| Formula | Space group | Functional | Remark | E − E(C2/m) [meV/atom] |
|---|---|---|---|---|
| hexagonal InTe | P6̄m2 | PBEsol+D3(BJ) | doubtful: it includes the strain energy of another functional's geometry | 29.22 |